DFT results

We ran SCAN on Y2ZnAl (P4/mmm) (remark: doubtful: it includes the strain energy of another functional's geometry) and found that its energy relative to the Fm-3m phase is -8.44 meV per atom.

We ran MACE-MPA-0 (machine-learned potential) on alpha-Ta2C (P-3m1) (sheared by +3.6% between the [11-20] and [1-100] axes) (remark: without LO-TO splitting) and found that its top zone-centre optical mode is 592 cm^-1.

When PbZn3Te4 (R3m) is calculated with LDA, the harmonic mean of the directional hole effective masses is 0.377 m_0.

When CaAl2O4 (Cmcm) is calculated with TASK, the harmonic mean of the directional hole effective masses is 1.213 m_0.

We ran PBEsol on Rh2Cu3Al3 (P-62m) and found that its ρ(300 K) is 12 μΩ·cm.

When TaFe2Rh (I4/mmm) is calculated with BEEF-vdW, the DOS within ~0.2 eV of EF is 0.829 states/eV per atom, the Fermi-surface average of vF is 3.058 10⁵ m/s, the spin polarization near the Fermi level is -65.50 % and the maximum local spin moment is 2.410 Bohr magnetons.

We ran PBEsol on Na2LiAg3C6 (R32) and found that its cell volume per atom is 20 Å^3/atom.

When Sr3TiAl2O9 (P-3m1) is calculated with HSE06, the cell volume per atom is 11 Å^3/atom.

We ran rVV10 on BiSbTe3 (Pmn21) and found that its cell volume per atom is 36 Å^3/atom.

We ran B3LYP on Mg2BN2I (C2/c) (remark: without LO-TO splitting) and found that its top zone-centre optical mode is 1703 cm^-1.

When NbVAl2 (I4/mmm) is calculated with PBEsol, the calculated band gap Eg is 0.0 eV.

We ran PBEsol on TiCu2Ga (F-43m) and found that its ρ(300 K) is 25 μΩ·cm.